Computed values

vdW-DF3-opt1 run on TiAuAl2 (space group P4/mmm) finished: DOS within ~0.2 eV of EF = 0.484 states/eV per atom, average vF = 4.845 10⁵ m/s
PBEsol+D3 run on Al2Ge (space group P63/mmc) finished: formation energy from the elements = 0.24 eV/atom
LDA run on LiZnCl3 (space group Cmc21) (remark: doubtful: it includes the strain energy of another functional's geometry) finished: formation energy from the elements = -1.57 eV/atom
GGA-PBEsol run on α-Al, -1.2% uniaxial strain along [111] finished: in-plane ρ0 × λ (⊥ c) = 4.870 10⁻¹⁶ Ω m², ρλ product along [001] = 5.152 10⁻¹⁶ Ω m², elastic strain energy = 0.920 meV per atom, uniaxial tensile stress (negative in compression) = -1.323 GPa
GGA-PBEsol run on Ti2V3Pd (space group R-3m) finished: calculated Eg = 0.00 eV
HSE run on Ba4Tl3InP4 (space group Cm) finished: calculated Eg^dir = 1.312 eV, directionally averaged hole effective mass (harmonic mean) = 0.456 m0
optB88-vdW run on Ge2BO3Br (space group P321) (remark: doubtful) finished: electron band mass = 1.14 m0
r²SCAN run on Mg4SSe2Te (space group P-4m2), +1.6% uniaxial strain along [110], other dimensions held finished: lowest optical-branch frequency at the BZ center (negative for an imaginary mode) = 55.89 1/cm, mean electronic dielectric constant ε∞ = 4.372, isotropically averaged refractive index n(λ → ∞) = 2.091
GGA-PBEsol run on Zn7S3SeTe3 (space group R3m) finished: lowest optical-branch frequency at the BZ center (negative for an imaginary mode) = 26.18 1/cm
GGA-PBEsol run on CoCuIn3 (space group P3m1), +3% biaxial strain in the (11-20) plane finished: mean atomic volume = 18.4 Å³ per atom
MACE-MPA-0 (machine-learned potential) run on K2Na2MgZn3P4 (space group Fmm2), +3% uniaxial strain along [100], other dimensions held (remark: without LO-TO splitting) finished: highest phonon wavenumber at q = 0 (without LO–TO splitting) = 304 1/cm
r²SCAN run on NaCl-type AgI finished: bulk elastic modulus = 39 GPa [measured: bulk modulus = 26 GPa (B1, 298 K, high-pressure phase, extrapolated to zero pressure, Birch-Murnaghan fit with K0' assumed 5.4, high-pressure X-ray diffraction)]
GGA-PBEsol run on In4Al2N3P3 (space group C222), on the lattice of Ga4Al2N3P3 finished: DOS within ~0.4 eV of EF = 0.146 states/eV per atom
MACE-MPA-0 (machine-learned potential) run on Co2PtAl3 (space group P4/mmm) (remark: doubtful: it relaxed to a cell whose proportions differ from the given one's by over 8%) finished: formation energy from the elements = -0.71 eV/atom
N12 run on In3BN3P (space group P3m1), -1% biaxial strain in the (11-20) plane finished: elastic strain energy = 2.675 meV per atom, average in-plane stress (σxx + σyy)/2 (tensile > 0) = -2.847 GPa
PBEsol+SOC run on Ti3RhCo2 (space group P4/mmm) finished: DOS within ~0.2 eV of EF = 1.172 states/eV per atom, max. atomic spin moment ms = 0.577 μ_B, largest single-atom μ_orb (magnitude) = 0.025 μ_B
r²SCAN run on Pb4GeS4Se (space group R3m) (remark: without LO-TO splitting) finished: highest phonon wavenumber at q = 0 (without LO–TO splitting) = 240 1/cm
PBEsol+U run on MgZnSe2 (space group R3m), -1.2% biaxial strain in the (0001) plane finished: mean atomic volume = 23.4 Å³ per atom
r2SCAN+rVV10 run on SnSiC3 (space group R-3m), on the lattice of GeSiC3 finished: lowest optical-branch frequency at the BZ center (negative for an imaginary mode) = 64.32 1/cm
GGA-PBEsol run on Y2TeS (space group R3m) finished: average vF = 3.302 10⁵ m/s, Hill shear modulus = 50.08 GPa, VRH-averaged elastic modulus E = 125.2 GPa, stiffness matrix element C11 = 133.3 GPa, stiffness matrix element C12 = 45.43 GPa, stiffness matrix element C13 = 62.75 GPa
MS2 run on Ti2InAlC (space group P4/mmm) finished: calculated Eg = 0.00 eV
bond-order (force field) run on cubic ZnTe, +3% shear strain between [110] and [001] finished: elastic strain energy = 2.024 meV per atom, σ_shear = 0.785 GPa
HISS run on SrNi2P2 (space group I4/mmm) finished: DOS within ~0.2 eV of EF = 0.426 states/eV per atom
LDA run on HfRu3N4 (space group Pm-3m) (remark: doubtful: it includes the strain energy of another functional's geometry) finished: formation energy from the elements = -0.18 eV/atom
HSE run on GaNbO4 (space group P2/c) finished: calculated Eg = 4.67 eV
r²SCAN run on TaVS5 (space group P-1) finished: DOS within ~0.4 eV of EF = 0.357 states/eV per atom, Hill shear modulus = 39.90 GPa, VRH-averaged elastic modulus E = 91.78 GPa, Hill-averaged Poisson ratio = 0.150, longitudinal sound speed in the polycrystalline material = 4.527 km/s, polycrystalline transverse sound velocity = 2.905 km/s
PET-OMat-S (machine-learned potential) run on AlIn2P3 (space group P6322) finished: formation energy from the elements = 0.00 eV/atom
r²SCAN run on ZrNbWPd (space group Immm), +2% uniaxial strain along [010], other dimensions held (remark: without LO-TO splitting) finished: highest phonon wavenumber at q = 0 (without LO–TO splitting) = 238 1/cm
GGA-PBEsol run on Al2GeTe (space group I-42d) finished: mean atomic volume = 26.6 Å³ per atom
rVV10 run on Zr2WSi6 (space group C222) finished: DOS within ~0.2 eV of EF = 0.240 states/eV per atom
HSE12s+SOC run on MgAs2O6 (space group C2/m), on the lattice of MgV2O6 finished: calculated Eg^dir = 4.736 eV
MS0 run on Ti2MoAlN2 (space group Imm2) finished: formation energy from the elements = -0.82 eV/atom